[r²SCAN on r²SCAN+rVV10 geometries] Al2O3(0001) (α phase, clean surface), surface Al atom (bonded to 3 O, and to C of the adsorbate; 0.6 Å above the adsorbate-free surface's top heavy atom; one of 2 alike) beside reacted AlEt3 (split into C2H5Al (on O) and 2 × C2H5 (on Al)), coverage 0.73 per nm² (remark: other products may be lower): ground-state Bader charge of Al = 2.42 e, q_Bader(Al) with the core hole (hole charge included) = 2.77 e